DFT results

According to HSE06 + SOC, GaAs0.1875P0.8125/AlAs0.6875P0.3125 on GaAs(110) has a conduction band discontinuity ΔE<sub>c</sub> (positive if higher in the second layer) of -0.147 eV, a valence band discontinuity ΔE<sub>v</sub> (positive if higher in the first layer) of 0.410 eV, a calculated band gap of the first layer of 1.72 eV and a calculated band gap of the second layer of 1.98 eV.